| Formula | Symmetry | Case | Method | Remark | Result |
|---|---|---|---|---|---|
| reaction Ni(CH2CHCH2)(Cp)* → Ni(cyclo[CCHCHCHCH])(CH2CHCH2)* + H* on Ni-terminated δ-Ni2Si(100) (axes b < a < c) precovered with 1.9 CH2CHCH2 per nm² | - | 1.05 nm² surface supercell | harmonic transition-state theory on r2SCAN+rVV10//rev-vdW-DF2 | the same calculation in rev-vdW-DF2 missed its lab check on clean surfaces' barriers; the barrier may be too high, as the path starts above the reactants' lowest state; may be too fast, as any rise to the separated fragments isn't counted | log10 γ (reaction probability per gas-phase collision with the surface, no blocking by the layer, 300 °C) 0.0 |
| clean (111) surface of copper | - | N atom (in H3N2; bonded to 2 H and N, and to Cu of the surface) of the adsorbed product of the step N2H4 → NHNH2* + H* (N2H4 dissociates at a bond to H), adsorption density 1.14 nm⁻² | r2SCAN ΔSCF on r2SCAN+rVV10 geometries | not checked against measurements; the product may have lower forms | vacuum-referenced N 1s binding-energy shift (work function of the adsorbate-free surface added) vs. gas-phase N₂H₄ (N bonded to 2 H and N) -0.88 eV; N 1s BE shift due to initial-state effects (reference: N attached to 2 H and one other N in an isolated N₂H₄ molecule, after addition of the work function of the surface without adsorbate) 2.58 eV; final-state part of ΔBE(N 1s) vs. N bonded to 2 H and N in N₂H₄(g) (work function Φ of the adsorbate-free surface added) -3.46 eV |
| reaction Ru(acac)2(CO)2* + O* → Ru(acac)2(CO)* + CO2* on Ru(0001) precovered with 5.0 O per nm² | - | 1.59 nm² cell, acac: acetylacetonate | harmonic transition-state theory on RPBE//rev-vdW-DF2 | the barrier may be too low, as DFT didn't follow the whole path; DFT didn't follow the whole path; may be too fast, as any rise to the separated fragments isn't counted | log10 k_fwd (s⁻¹ per site, unit coverages) at 200 °C -4.0; log10 k_fwd (s⁻¹ per site, unit coverages) at 300 °C -1.1; log10 k_fwd (s⁻¹ per site, unit coverages) at 400 °C 1.0 |
| hydroxylated anatase TiO2(001), with 4.7 terminal OH per nm² | - | surface Ti atom (bonded to 5 O, and to O of the adsorbate; 1.6 Å below the adsorbate-free surface's top heavy atom) beside the adsorbed product of the step OH* + HCOOH → O2CH* + H2O, coverage 0.78 per nm² | PBEsol ΔSCF on r2SCAN+rVV10 geometries | the real surface's full reconstruction is left out; the product may have lower forms; less sure for a transition metal in a compound | Ti 2p3/2 core-level shift with respect to the substrate line 0.13 eV |
| In vacancy near the interface of pseudomorphic In₀.₅Ga₀.₅As on InP(001) | - | 6.7 Å into the InP from interface 1, site bonded to 4 P | hybrid DFT (HSE06) | one site in one model; one charge is only metastable; the defect moves or rebonds away from this site; this method missed its lab check; includes rebonding | trap energy E_T − E_v in In₀.₅Ga₀.₅As band-edge reference, vertical transition +2 → +1 0.34 eV; reorganization energy in the final charge state, q = +2 → +1 0.83 eV; ΔQ (+2/+1) 25.1 amu^½ Å |
| F atom transfer from adsorbed AlFI₂ to the Al-terminated NiAl(100) surface, leaving AlI₂* | - | - | rev-vdW-DF2 | - | length of the breaking Al-F bond in the transition state 2.72 angstrom; transition-state imaginary-mode wavenumber with immobile slab atoms, sign dropped 61 cm⁻¹; net adsorbate charge at the transition state from Bader analysis -1.46 e; change in forward activation energy on including zero-point energy -0.02 eV |
| gas-phase reaction Cu(acac)(PH3) → Cu(acac) + PH3 | - | acac: acetylacetonato | a collision-limit estimate on PBE0-D3(BJ) | not checked against measurements | upper limit of log10 k∞ (k∞ in s⁻¹) at 200 °C 1.8; upper limit of log10 k∞ (k∞ in s⁻¹) at 300 °C 4.5; upper limit of log10 k∞ (k∞ in s⁻¹) at 400 °C 6.4 |
| SiH(CH₃)₃* → Si(CH₃)₃* + H* on Mo(110) precovered with 10.7 Si/nm² | - | 1.12 nm² surface supercell | RPBE//rev-vdW-DF2 | - | apparent activation energy relative to the gas-phase reactant 0.52 eV |
| Br-modified Al(111) (4.8 Br nm⁻² added to the bare surface) | - | recoil ejection of AlBr2 from the surface, outward-normal kick to the whole AlBr₂ group, 1 Al-Al and 1 Al-Br bonds to the surface, Al 0.98 Å below the highest atom, 0.83 nm² cell, 0 K | DFT (r2SCAN) | - | mean partial charge from Bader analysis on the bromine attached to it before momentum transfer -0.81 e |
| gallium(III) arsenide | - | Si-for-As substitution complexed with a vacancy on the As sublattice (Si_As–V_As), charge -1, spin 1/2, about C1 symmetry, nucleus: As with 4 Ga at 2.45 to 2.49 Å, 2.49 Å from the atom with the most spin | DD-PBE0 on HSE06 geometries | this charge is never the stable one; the isotropic part lacks core polarization | isotropic hyperfine coupling to arsenic-75 120 MHz; axial hyperfine interaction parameter b for ⁷⁵As (where A∥ = a + 2b) 16.3 MHz |
| one Pt dopant atom occupying a lattice site in the surface plane of FM Ni(100) | - | - | BEEF-vdW on rescaled rev-vdW-DF2 geometries | the same calculation in rev-vdW-DF2 missed its lab check on pure metals | E_f(Pt_Ni) vs. solid Pt and FM bulk Ni -0.45 eV; E_seg (vs. equivalent site 5.2 Å deep, negative when this site is preferred) -0.32 eV |
| beta-Ga2O3 | C2/m | Re on Ga's site, charge +1, spin 3/2, on the Ga site with 6 O at a mean 2.00 Å, about Cs symmetry, nucleus: O with 2 Ga at 1.85 Å and 1 Re at 2.00 Å, 2.0 Å from the atom with the most spin | DD-PBE0 on HSE06 geometries | - | isotropic ¹⁷O hyperfine constant A_iso -0.39 MHz; electron–nuclear dipolar coupling constant T for ¹⁷O (A∥ = A_iso + 2T) -3.02 MHz; C_Q(¹⁷O) 6.33 MHz; net spin within the atom's Voronoi cell 0.115 electrons |
| hexagonal lanthanum(III) oxide | P3̄m1, #164 | Sn-for-La substitution (Sn_La), charge 0, spin 1/2, about C3v symmetry, nucleus: Sn with 4 O at 2.09 to 2.10 Å, part of the defect and with the most spin | DD-PBE0 on HSE06 geometries | this charge is never the stable one | net spin within the atom's Voronoi cell 0.436 electrons |
| surface step Rh(CH₃)(PF₃)₂* + H* → Rh(PF₃)₂* + CH₄* on the (100) face of rhodium | - | - | harmonic transition-state theory on rev-vdW-DF2 | this method missed its lab check on barriers; a ligand is bound by another atom than usual; the barrier may be far too high, as the path may not begin at the reactant's lowest pose | log10 of the backward rate constant in site⁻¹ s⁻¹ at 300 °C and unit coverages 5.5 |
| W(110), with half a layer of O in threefold hollows (2×1) | - | N atom (in C6H18HfN3; bonded to 2 C and Hf; one of 2 alike) of the adsorbed product of the step Hf(NMe2)4 → Hf(NMe2)3* + NMe2*, coverage 0.88 per nm² | PBEsol ΔSCF on r2SCAN+rVV10 geometries | not checked against measurements; the product may have lower forms; the hole is probably overscreened in this small cell | vacuum-referenced N 1s binding-energy shift (work function of the adsorbate-free surface added) vs. N bonded to 2 C and Hf in gas-phase tetrakis(dimethylamino)hafnium 0.19 eV |
| a-InZnO (In:Zn = 5:1) | - | In atom (neighbours O at 2.11, 2.15, 2.15 and 2.27 Å; H at 1.83 Å; nearest metal Zn at 3.12 Å; 1.83 Å from the defect) at an O vacancy holding one H (charge +1; as H on metal; the missing O was bonded to 3 In; nearest metals In at 2.0 Å, In at 2.3 Å, In at 2.3 Å, Zn at 3.0 Å and In at 3.4 Å) | DFT (r2SCAN) | not checked against measurements; a learned potential made the glass; without the cell's charged background, about 0.2 eV higher per unit of positive charge; with the core hole its sign may differ | initial-state In 1s core-level shift (CLS) from the mean In binding energy in the defect-free film 0.55 eV; In 1s BE shift (initial state only, same atom, defective minus pristine) 0.49 eV |
| non-crystalline In–Ga–Zn oxide with [In]:[Ga]:[Zn] = 5:1:3 | - | In atom (bonded to 5 O and 1 H; to 5 O without the defect; 1.93 Å from the defect) at an O vacancy with one H 3.7 Å away (charge +1; as H on metal; the missing O was bonded to 3 In and 1 Zn; the metals nearest to the vacant site are Zn at 1.6 Å, In at 2.1 Å, In at 2.6 Å, Zn at 3.0 Å and In at 3.0 Å) | DFT (r2SCAN) | such values missed their lab check, which had only other elements; a learned potential made the glass | ¹¹⁵In NMR quadrupolar coupling parameter C_Q 125 MHz; EFG tensor asymmetry 0.37 |
| IrO2 | P42/mnm | Os on Ir's site | RPBE on r2SCAN geometries | not checked against measurements | dissolution energy of Os with elemental bulk Os and Ir as reference states -0.52 eV |
| Si(110), with one H on each top Si atom | - | etch step H2O2(g) → H2O (near the surface, with no covalent bond to it) + O (on the site's own Si and its neighbour Si), with the surface's Si-Si (the named bond) parted (the first reaction of H2O2 near the Si-Si chain bond of (*Si)(*SiH)Si(OH)2; once the site has reacted with 1 H2O), 1.25 nm² cell | r2SCAN+rVV10 | this method missed its lab check on barriers; another bond may react more easily | activation energy E_a with respect to the adsorbed reactant state 0.69 eV; saddle-point energy relative to the separated-reactant asymptote 0.07 eV; back-reaction barrier 5.65 eV |
| an O vacancy near the interface of amorphous HfO2 on monolayer MoS2 | - | 1.6 Å into the amorphous HfO2 from interface 2, at a site bonded to 3 Hf | HSE06+D3(BJ) | one site in one model; shallow levels aren't counted; the defect moves or rebonds away from this site; a lower structure may be missing | stable charge state across the band gap of monolayer MoS₂ 2 e |
| an extra S atom in amorphous Ru50Ta50 | - | mean over cells, at the most stable site | DFT (r2SCAN) | a learned potential made the glass | closest host-atom distance from S 2.32 angstrom; first-shell coordination number of S 7.7 |
| bare RuO₂(110) surface | - | ordered monolayer of the thiol C8H18S (R-SH → RS* + H*, R = octyl, H* on a surface anion) | optB88-vdW on rev-vdW-DF2 geometries | this kind of calculation missed its lab check; r2SCAN+rVV10's magnetism here may be an artefact; at one density or more, a packing that reacted further is lower, so the layer may not last; at one density or more, without spin, though the layer may be magnetic | surface density that minimises the energy per adsorbed molecule (2.55, 3.4 and 5.1 compared) 2.55 molecules/nm² |
| indium(III) phosphide | - | Sn-for-In substitution (Sn_In), ground-state structure at each charge state q | DFT (r2SCAN) | - | diagonal component of the isotropic elastic dipole tensor, P_11 = P_22 = P_33 (charge state +1, E_F at VBM, positive for lattice expansion) 0.8 eV |
| a-Ta₂O₅ with OH coverage of 4.7 nm⁻² | - | O atom (in C4H13N2OTi; bonded to H and Ti; donating an H bond to O) of the adsorbed product of the step O-Ti(NMe2)3* + H2O → O-Ti(NMe2)2(OH)* + HNMe2 (earlier: Ti(NMe2)4 binds at O-H and loses NMe2 as HNMe2), adsorption density 0.79 nm⁻² | r2SCAN+rVV10 | one small patch, and a learned potential made the glass; the surface is metastable, as it has a lower form; the product may have lower forms | bond length d(O-H) 1.00 angstrom; bond length d(O-Ti) 1.75 angstrom; H···acceptor distance of the hydrogen bond donated to O 1.63 angstrom; vertical position with respect to the top non-H surface atom prior to adsorption 0.4 angstrom |